{"formula": "gas-phase dissociative electron attachment e⁻ + SiMe2Cl2 → SiMeCl2 + CH3⁻", "xc": "ωB97M-V//ωB97X-D3(BJ)", "remark": "not checked against measurements", "thermodynamic threshold (T = 0 K) [eV]": 4.01}
{"formula": "α-AlF3", "sg": "R-3c", "case": "La dopant on an Al site", "xc": "r²SCAN", "QTAIM charge of the La atom with the defect in the 0 charge state [e]": 2.39}